Computed values

Task: estimate the TASK result for S on C's site near the interface of SiO2 on 4H-SiC(11-20) (2.2 Å into the 4H-SiC from interface 1) (remark: one site in one model; one charge is only metastable; the same calculation in HSE06 missed its lab check).
Answer: trap energy E_T − E_V for the 0/-1 transition, with E_V of 4H-SiC 3.35 eV